DFT results

The (010) surface of Li2Hf2IrPtAlSn (Cc) was studied in r2SCAN, where its surface energy equals 1.8 J/m².
Within r2SCAN+rVV10, the (102) surface of NO2 (Pnma) (remark: perhaps lowered by a distortion) is found to have a surface energy of 0.2 J/m².
a CaZn3Fe8O16(010) slab (No. 5) was studied in r2SCAN+U, where its surface energy equals 1.1 J/m².
Within r2SCAN, the (100) surface of NaSbO3 (C2/c) is found to have a surface energy of 0.0 J/m².
Within r2SCAN, a Fe2P-type Pt2Ge(10-11) slab is found to have a surface energy of 1.3 J/m².
Within r2SCAN, a TlAgS2(101) slab (No. 119) is found to have a surface energy of 0.2 J/m².
a ThMn2GaGe(103) slab (No. 107) was studied in r2SCAN, where its surface energy equals 1.3 J/m².
an YCoC(110) slab (No. 123) was studied in r2SCAN, where its surface energy equals 1.3 J/m².
Within r2SCAN, a (102)-oriented surface of Ag2SeO3 (silver(I) selenite) (No. 14) is found to have a surface energy of 0.4 J/m².
Within r2SCAN, a LaMoN3(112) slab (No. 8) is found to have a surface energy of 1.2 J/m².
Within r2SCAN, a Lu2Zr2O7(010) slab (No. 38) is found to have a surface energy of 1.1 J/m².
a K2TiAs2(010) slab (No. 72) was studied in r2SCAN, where its surface energy equals 0.2 J/m².